Relaxed structures from a DFT study of Ge on Ga's site in GaAlAs2 (P-4m2)

They can include metastable forms and reference structures, such as a clean host or a free molecule. Learned potentials proposed many of the starting structures, and made any amorphous part.

A periodic cell (Al12As24Ga11Ge, charge -1), relaxed in r2SCAN with forces of up to 0.16 eV/Å left:
48
Lattice="-4.0142 -8.0284 -5.6691 4.0142 -8.0284 5.6691 -8.0284 4.0142 5.6691" pbc="T T T"
Al -2.034 -10.075 -2.82
Al -6.042 -5.972 -2.798
Al -2.03 -5.962 -2.824
As -1.971 -8.014 -1.478
As -2 -12.055 -1.392
As -6.005 -8.018 -1.436
As -6.012 -3.994 -1.37
As -1.989 -4 -1.376
Ga -4.012 -12.041 0.035
Ga -0.006 -12.001 0.023
Ga -3.96 -8.009 -0.04
Ga 0.002 -4.059 0.037
Ga -8.028 -3.999 0.007
Ga -3.995 -4.012 0.037
Ge -11.844 -4.021 0.119
As -3.976 -9.994 1.397
As 0.032 -10.01 1.431
As 0.028 -6.053 1.441
As -8.056 -6.025 1.42
As -4.003 -6.03 1.429
As -8.058 -1.983 1.423
As -4.02 -2.004 1.44
As -0.045 -13.892 1.499
As -0.06 -2.173 1.52
Al -5.988 -10.006 2.777
Al -1.983 -10.046 2.837
Al -6.028 -6.018 2.825
Al -1.989 -6.01 2.845
Al -6.038 -2.004 2.832
Al 2.027 -10.031 2.869
Al -2.04 -2.05 2.887
As -5.877 -12.031 4.073
As -6.035 -8.027 4.234
As -1.969 -8.034 4.239
As -5.999 -4.014 4.239
As -6.037 0.004 4.242
As 2.109 -8.038 4.283
As -2.028 -4.033 4.306
Ga -4.004 -8.032 5.632
Ga -4.011 0.006 5.648
Ga 0.076 -8.047 5.654
Ga -8.002 -4.013 5.671
Ga -4.018 -4.036 5.726
As -4.028 -6.067 7.098
As 0.021 -6.052 7.078
As -4.016 -1.987 7.086
Al -1.986 -6.04 8.458
Al -5.993 -2.026 8.538
